Crystal  Space group  Case  Functional  Remark  Result
Pm-3m LuPd(100) on Im-3m Ra(100)  -  -  r2SCAN+rVV10  -  work of separation 1.46 J/m2; shortest nearest-neighbor distance across the interface 2.96 angstrom; contact potential difference Φ(LuPd) − Φ(Ra) 2.17 eV
NaOCN  R3m  -  r²SCAN  -  net spin moment 0.00 Bohr magnetons per atom
film of Mg(0001) on PrPt2(111)  -  -  r2SCAN+rVV10  -  work of separation 2.31 J/m2; shortest nearest-neighbor distance across the interface 2.69 angstrom; contact potential difference Φ(Mg) − Φ(PrPt2) -0.0951 eV
NaErS2(0001)/CaF2(111)  -  -  r2SCAN+rVV10 with HSE06 band edges  4f levels left out  valence band discontinuity ΔEv (positive if higher in NaErS2) 5.30 eV; conduction band discontinuity ΔEc (positive if higher in NaErS2) -1.06 eV
RbLuO2(0001)/BaSnO3(110)  -  -  r2SCAN+rVV10 with HSE06 band edges  -  valence band discontinuity ΔEv (positive if higher in RbLuO2) 2.45 eV; conduction band discontinuity ΔEc (positive if higher in RbLuO2) 5.04 eV
cubic ZrO2(110) with a Pt2Ge(10-10) overlayer  -  -  r2SCAN+rVV10 with HSE06 band edges  this method failed a lab check: a barrier's change between two metals on one substrate  n-SBH 2.44 eV; p-SBH 2.55 eV
film of Sc2O2S(0001) on RbNdSe2(10-14)  -  -  r2SCAN+rVV10  -  work of separation 0.560 J/m2; shortest nearest-neighbor distance across the interface 2.34 angstrom; potential step due to the interface dipole 0.329 eV
film of AlAs(110) on CdCN2(11-20)  -  -  r2SCAN+rVV10  -  work of separation 1.37 J/m2; shortest nearest-neighbor distance across the interface 1.91 angstrom; potential step due to the interface dipole 1.46 eV
ZrFe4Si2  Pnnm  (211) facet  r²SCAN  -  vacuum work function 4.30 eV
HfSnO4  Cmmm  -  HSE  -  theoretical Eg (direct) 4.12 eV; bandgap calculated with spin–orbit coupling (SOC) 4.12 eV
Fm-3m NaCl(100) on I-42d AgGaSe2(110)  -  -  r2SCAN+rVV10  -  work of separation 0.182 J/m2; shortest nearest-neighbor distance across the interface 2.32 angstrom; potential step due to the interface dipole -0.686 eV
film of Cs2TeBr6(111) on TeO2(110)  -  -  r2SCAN+rVV10  -  work of separation 0.247 J/m2; shortest nearest-neighbor distance across the interface 2.83 angstrom; potential step due to the interface dipole 0.332 eV
Ag2GeS3(100)/ErAuSn(110)  -  -  r2SCAN+rVV10 with HSE06 band edges  4f levels left out  valence band discontinuity ΔEv (positive if higher in Ag2GeS3) -0.825 eV; conduction band discontinuity ΔEc (positive if higher in Ag2GeS3) 0.769 eV
film of WB2(0001) on AlF3(01-12)  -  -  r2SCAN+rVV10  -  shortest nearest-neighbor distance across the interface 2.25 angstrom; potential step due to the interface dipole -0.443 eV
film of Ra(110) on BaSnO3(110)  -  -  r2SCAN+rVV10  -  shortest nearest-neighbor distance across the interface 2.42 angstrom; potential step due to the interface dipole -1.78 eV
YBiTe3  R3m  (11-20) facet  r2SCAN+D4  -  surface energy 0.65 J/m2
InGaP2(112) [zincblende (110)]/rhombohedral MoS2(0001)  -  -  r2SCAN+rVV10 with HSE06 band edges  -  valence band discontinuity ΔEv (positive if higher in InGaP2) 0.166 eV; conduction band discontinuity ΔEc (positive if higher in InGaP2) 0.536 eV
Au in the Ag matrix (T = 800 K)  -  -  r²SCAN  -  free energy change per solute atom on segregation from the bulk to grain boundaries -0.088 eV; segregation energy at the most favourable site -0.073 eV; solute misfit volume 0.170 Å³
Fm-3m DyH2(111) on Fd-3m Si(110), fit 2  -  -  r2SCAN+rVV10  -  shortest nearest-neighbor distance across the interface 2.79 angstrom; potential step due to the interface dipole -2.15 eV
SrH2(001)/cubic ZnS(111)B, lattice match 4  -  -  r2SCAN+rVV10 with HSE06 band edges  -  valence band discontinuity ΔEv (positive if higher in SrH2) -0.721 eV; conduction band discontinuity ΔEc (positive if higher in SrH2) 0.0853 eV
film of Li2Se(111) on rhombohedral Al2O3(0001)  -  -  r2SCAN+rVV10  -  work of separation 1.40 J/m2; shortest nearest-neighbor distance across the interface 1.88 angstrom; potential step due to the interface dipole -0.779 eV
KF(100)/LaN(100)  -  -  r2SCAN+rVV10 with HSE06 band edges  -  valence band discontinuity ΔEv (positive if higher in KF) -5.68 eV; conduction band discontinuity ΔEc (positive if higher in KF) 2.08 eV
film of W5Si3(101) on NdCd(111)  -  -  r2SCAN+rVV10  -  work of separation 3.12 J/m2; shortest nearest-neighbor distance across the interface 2.74 angstrom; contact potential difference Φ(W5Si3) − Φ(NdCd) 2.08 eV
film of Sr3As4(010) on tetragonal BaTiO3(110)  -  -  r2SCAN+rVV10  -  work of separation 1.15 J/m2; shortest nearest-neighbor distance across the interface 2.27 angstrom; potential step due to the interface dipole 0.0661 eV
ReTi on amorphous ZrO2  -  -  r²SCAN  a learned potential made the glass; this method failed a lab check: effective work function on HfO₂  EWF 3.84 eV
P4/nmm CuMnAs(100) on Fm-3m Cu(111), fit 2  -  -  r2SCAN+rVV10  -  work of separation 2.57 J/m2; shortest nearest-neighbor distance across the interface 2.38 angstrom; contact potential difference Φ(CuMnAs) − Φ(Cu) -0.801 eV
Fd-3m LaRh2(100) on I4mm BaSrTi2O6(110) [perovskite (100)]  -  -  r2SCAN+rVV10  this method failed a lab check: work of separation  work of separation 2.16 J/m2
film of KMgH3(100) on InP(100), lattice match 2  -  -  r2SCAN+rVV10  -  shortest nearest-neighbor distance across the interface 1.43 angstrom; potential step due to the interface dipole -3.10 eV
InAs/In0.625Al0.3125Ga0.0625As on GaSb(001)  -  -  HSE06 with spin–orbit coupling  -  conduction band discontinuity ΔEc (positive if higher in In0.625Al0.3125Ga0.0625As) 0.379 eV; valence band discontinuity ΔEv (positive if higher in InAs) 0.0337 eV; theoretical band gap of InAs 0.263 eV; theoretical band gap of In0.625Al0.3125Ga0.0625As 0.675 eV
film of Nb2B3(010) on Cu2HgSiS4(110)  -  -  r2SCAN+rVV10  -  shortest nearest-neighbor distance across the interface 2.37 angstrom; potential step due to the interface dipole -0.191 eV
film of LaPd3(111) on LiNbO2(0001)  -  -  r2SCAN+rVV10  -  shortest nearest-neighbor distance across the interface 2.45 angstrom; potential step due to the interface dipole 2.04 eV
film of CoF2(110) on 4H SiC(10-10)  -  -  r2SCAN+rVV10  -  work of separation 2.16 J/m2; shortest nearest-neighbor distance across the interface 1.62 angstrom; potential step due to the interface dipole 0.376 eV